DFT results

Crystal  Symmetry  Theory  Remark  Result
sodium iron osmium oxide (NaFe2OsO6)  R3, #146  r2SCAN  -  V/N 10.6 Å^3/atom
sodium lithium titanium oxide (NaLiTiO3)  C2/m, #12  r2SCAN  -  magnetic moment 0.00 μB/atom
chalcopyrite CuInS2  -  r2SCANh  -  magnetic moment 0.00 μB/atom
magnesium carbide (Mg2C)  Fm-3m, #225  r2SCAN  -  r2SCAN high-frequency relative permittivity 7.72
ordered Cs0.5Rb0.5LuO2  P-6m2, #187  r2SCAN+rVV10  -  magnetic moment 0.00 μB/atom
BaPb(CN2)2  R-3m, #166  r2SCAN  -  volumetric mass density 4.66 g/cm^3; decomposition energy ΔEd (compound minus competing phases) 65 meV/atom; cohesion energy 5.31 eV atom⁻¹
Tl2TeCl6  Fm-3m, #225  HSEsol  -  calculated band gap 3.13 eV
ordered Mg0.5Zn0.5Se  Pmc21, #26  HSE06  -  calculated minimum direct band gap 2.96 eV
holmium rhodium copper silicide (HoRhCuSi2)  P4/nmm, #129  r2SCAN  4f moments left out  magnetic moment 0.00 μB/atom
Ti5MoSb2  Pmmm  PBEsol  -  enthalpy of formation -0.40 eV atom⁻¹
RbNa2ScF6  R3c  r2SCAN  -  volumetric mass density 3.26 g/cm^3; decomposition energy ΔEd (compound minus competing phases) 43 meV/atom; cohesion energy 4.73 eV atom⁻¹
Ra2ThTiO6  Fm-3m  r2SCANh  -  calculated minimum direct band gap 4.23 eV; volumetric mass density 8.70 g/cm^3; decomposition energy ΔEd (compound minus competing phases) 68 meV/atom